{"formula": "ZnCdMg2Te2Se2", "sg": "Pmm2", "xc": "DFT (PBEsol)", "hole mass (harmonic mean over directions) [m_e]": 0.301, "shear modulus (Hill average) [GPa]": 15.63, "Young's modulus (Hill average) [GPa]": 42.05, "highest zone-centre vibration of the computed cell [cm⁻¹]": 272.1, "energy of mixing from Mg2CdZnTe4 and Mg2CdZnSe4 in the Pmm2 structure [meV/atom]": 18.18, "Poisson's ratio (Hill average)": 0.345}
{"formula": "Ga2Ag2Sc", "sg": "I4/mmm", "xc": "DFT (r2SCAN)", "density [g/cm³]": 7.203, "mean distance to the nearest neighbour [Å]": 2.605, "lattice constant a [Å]": 4.009, "lattice constant c [Å]": 11.48, "mean distance from the Sc site to its 16 nearest neighbours [Å]": 3.285}
{"formula": "Al5Ge3", "sg": "P1", "xc": "DFT (PBEsol)", "volume [Å³/atom]": 19.7}
{"formula": "Ag2BeSiO4", "sg": "I-4", "xc": "hybrid DFT (HSE06)", "calculated band gap [eV]": 2.65}
{"formula": "TeSe2", "sg": "C2/m", "case": "-3% biaxial strain in the (100) plane", "xc": "DFT (LDA)", "energy relative to the unstrained cell [meV/atom]": 12.87, "mean in-plane stress, positive in tension [GPa]": -2.312}
{"formula": "antimony pentoxide", "sg": "C2/c", "xc": "hybrid DFT (HSE06)", "calculated smallest direct gap [eV]": 2.464}
{"formula": "Pd4AgGaP", "sg": "P4/mmm", "xc": "hybrid DFT (HSE06)", "calculated band gap [eV]": 0.00}
{"formula": "BaGa2SiN4", "sg": "I-42m", "xc": "DFT (PBEsol)", "remark": "doubtful: the gap is so narrow that the bands may be inverted", "hole mass (harmonic mean over directions) [m_e]": 0.834}